DFT results

tetragonal GaIn2AgBa (I4mm)
functional: r2SCAN meta-GGA
ε2 at 3 eV excluding the intraband (Drude) term: 13
ε2 at 5 eV excluding the intraband (Drude) term: 3.8

tetragonal Au3CuBa2Sb4 (P-4m2)
functional: r2SCAN+rVV10
ε2 at 3 eV excluding the intraband (Drude) term: 13
ε2 at 5 eV excluding the intraband (Drude) term: 7.5

NiPdBi2 (P-3m1)
functional: r2SCAN meta-GGA
ε2 at 3 eV excluding the intraband (Drude) term: 13
ε2 at 5 eV excluding the intraband (Drude) term: 5.3

hexagonal Fe3ZrGe2 (P63/mmc)
functional: r2SCAN meta-GGA
ε2 at 0.5 eV excluding the intraband (Drude) term: 75
ε2 at 0.75 eV excluding the intraband (Drude) term: 48
ε2 at 1 eV excluding the intraband (Drude) term: 29
ε2 at 1.25 eV excluding the intraband (Drude) term: 28
ε2 at 1.5 eV excluding the intraband (Drude) term: 29
ε2 at 2 eV excluding the intraband (Drude) term: 20

monoclinic TiZr3Hf2N6 (C2/m)
functional: r2SCAN meta-GGA
ε2 at 3 eV excluding the intraband (Drude) term: 1.6
ε2 at 5 eV excluding the intraband (Drude) term: 4.2

Ba4CuSb3O12 (Im-3m)
functional: r2SCAN meta-GGA
ε2 at 0.5 eV excluding the intraband (Drude) term: 4.6
ε2 at 0.75 eV excluding the intraband (Drude) term: 2.4
ε2 at 1 eV excluding the intraband (Drude) term: 2.0
ε2 at 1.25 eV excluding the intraband (Drude) term: 1.9
ε2 at 1.5 eV excluding the intraband (Drude) term: 2.3
ε2 at 2 eV excluding the intraband (Drude) term: 1.1

tetragonal Au5MgSb (P4/mmm)
functional: r2SCAN meta-GGA
ε2 at 0.5 eV excluding the intraband (Drude) term: 98
ε2 at 0.75 eV excluding the intraband (Drude) term: 60
ε2 at 1 eV excluding the intraband (Drude) term: 37
ε2 at 1.25 eV excluding the intraband (Drude) term: 21
ε2 at 1.5 eV excluding the intraband (Drude) term: 16
ε2 at 2 eV excluding the intraband (Drude) term: 9.6

tetragonal NiHf2 (I4/mcm)
functional: r2SCAN meta-GGA
ε2 at 0.5 eV excluding the intraband (Drude) term: 136
ε2 at 0.75 eV excluding the intraband (Drude) term: 92
ε2 at 1 eV excluding the intraband (Drude) term: 62
ε2 at 1.25 eV excluding the intraband (Drude) term: 43
ε2 at 1.5 eV excluding the intraband (Drude) term: 32
ε2 at 2 eV excluding the intraband (Drude) term: 20